At the optB86b-vdW level, C4 Si3 Ti1 in P4̄m2 (remark: doubtful: it includes the strain energy of another functional's geometry) shows a formation enthalpy of -0.2 eV/atom. According to r2SCAN, Ge1 Pt2 in Pnma (remark: doubtful: it includes the strain energy of another functional's geometry) has a formation enthalpy of -0.4 eV/atom.